{"compound": "ordered In0.5Ga0.5S0.5Se0.5", "space_group": "P-3m1", "system": "neutral antisite In on the Ga sublattice (InGa), 32 atoms per supercell, pure elements as reference", "method": "SevenNet-0+D3(BJ) (machine-learned potential)", "formation enthalpy [eV]": 0.05}
{"compound": "Li3Sb", "space_group": "Fm-3m", "system": "neutral Sb vacancy (VSb), supercell size: 32 atoms, chemical potential limit: Li-rich", "method": "SevenNet-0 (machine-learned potential)", "formation enthalpy [eV]": 0.00}
{"compound": "TaC", "space_group": "I4/mmm", "system": "neutral O interstitial, under -2% of biaxial strain in the (001) plane, 32-atom cell, from the pure elements", "method": "MACE-MPA-0 (machine-learned potential)", "formation enthalpy [eV]": 3.06}
{"compound": "MgHf2N3I", "space_group": "P4/mmm", "system": "neutral N interstitial, 28-atom cell, from the pure elements", "method": "r2SCAN+rVV10", "remark": "doubtful: it includes the strain energy of another functional's geometry", "formation enthalpy [eV]": 1.69}
{"compound": "MoSi2-type Hf2Cu", "system": "neutral Cu vacancy (VCu), supercell size: 27 atoms, chemical potential limit: Cu-rich", "method": "LDA", "formation enthalpy [eV]": 1.22}
{"compound": "Nb5Te4", "space_group": "I4/m", "system": "neutral interstitial H atom (H_i), supercell size: 27 atoms, chemical potential limit: Nb-rich", "method": "GGA-PBE", "remark": "doubtful: it includes the strain energy of another functional's geometry", "formation enthalpy [eV]": 0.04}
{"compound": "cubic BaSnO3", "system": "neutral Sn vacancy (VSn), 40 atoms per supercell, pure elements as reference", "method": "PW91", "remark": "doubtful: it includes the strain energy of another functional's geometry", "formation enthalpy [eV]": 9.23}
{"compound": "NbWTe4", "space_group": "P-6m2", "system": "neutral W vacancy (VW), 24 atoms per supercell, pure elements as reference", "method": "MACE-MPA-0 (machine-learned potential)", "remark": "doubtful: it includes the strain energy of another functional's geometry", "formation enthalpy [eV]": 1.24}
{"compound": "InGa2AlSb4", "space_group": "Pmm2", "system": "neutral Al-on-In antisite, under -2.25% of biaxial strain in the (100) plane ({100} on the underlying tetragonal axes), 32-atom cell, from the pure elements", "method": "GGA-PBEsol", "remark": "doubtful", "formation enthalpy [eV]": -0.22}
{"compound": "Sn3GeO8", "space_group": "Pmm2", "system": "neutral O vacancy (site 8 of 8), 24-atom cell, from the pure elements", "method": "SevenNet-l3i5 (machine-learned potential)", "formation enthalpy [eV]": 3.88}
{"compound": "InSb3S6", "space_group": "Cm", "system": "neutral S vacancy (VS) (site 1 of 6), 30 atoms per supercell, pure elements as reference", "method": "PET-MAD-S 1.6+D3(BJ) (machine-learned potential)", "formation enthalpy [eV]": 1.55}
{"compound": "ordered In0.6Ga0.4P0.8As0.2", "space_group": "Cm", "system": "neutral Ga vacancy (VGa) (next to 4 P), 30 atoms per supercell, pure elements as reference", "method": "PBE+D3(BJ)", "remark": "doubtful: it includes the strain energy of another functional's geometry", "formation enthalpy [eV]": 4.03}